According to optB88-vdW, the (10-10) surface plane of IrLaSb in No. 189 (6.5 Å film) has an electronic density of states near the Fermi level (within about 0.2 eV) of 0.697 states/eV per atom.

According to HISS, substitutional strontium on the yttrium site (SrY) in Au<sub>2</sub>RhY in No. 123 (1 in 8) (remark: doubtful) has an electronic density of states near the Fermi level (within about 0.4 eV) of 0.098 states/eV per atom.

According to HSE06 hybrid DFT, the (311) surface plane of L12 Ni<sub>3</sub>Pt in No. 221 (6.5 Å film) (remark: doubtful) has a net spin moment of 0.83 μB per atom.

According to r2SCAN meta-GGA, Si substituting for C in a sheet of CoC4N2H4Cl2 (1 in 8) (remark: doubtful: the run may have ended in a false, metastable or unconverged electronic or spin state) has an electron affinity (EA) of 4.23 eV.

According to r2SCAN meta-GGA, a neutral Cs interstitial in CsCaN3O6 in R3 (44-atom cell) has a net spin magnetization integrated over the cell of 1 Bohr magnetons and a maximum local spin moment of 0.077 Bohr magnetons.

According to r2SCAN meta-GGA, Ti5Nb5Mo2 in C2/m has an electronic density of states near the Fermi level (within about 0.4 eV) of 1.361 states/eV per atom.

At the DFT (PBEsol) level, Co<sub>7</sub>Nb<sub>2</sub> in No. 12 shows a frequency of the lowest Γ-point optical mode (negative values denote imaginary frequencies) of 89.27 cm^-1.

At the SevenNet-0 (machine-learned potential) level, Al<sub>4</sub>CoCu<sub>2</sub> in No. 166 shows a c<sub>44</sub> of 43.12 GPa, a Poisson's ratio (Voigt–Reuss–Hill average) of 0.360, a v<sub>L</sub> (polycrystal) of 5.789 km s⁻¹, a transverse wave speed c<sub>T</sub> in a polycrystalline solid of 2.710 km s⁻¹ and an elastic-constant Debye temperature T<sub>D</sub> of 378.9 K.